DFT results

YGa5 (space group Cmmm) by r2SCAN -> interband ε2 (0.5 eV) 140, interband ε2 (0.75 eV) 101, interband ε2 (1 eV) 66, interband ε2 (1.25 eV) 52, interband ε2 (1.5 eV) 45, interband ε2 (2 eV) 37
orthorhombic Y5RuPt2 (space group Pbam) by r2SCAN -> interband ε2 (0.5 eV) 75, interband ε2 (0.75 eV) 45, interband ε2 (1 eV) 34, interband ε2 (1.25 eV) 30, interband ε2 (1.5 eV) 23, interband ε2 (2 eV) 15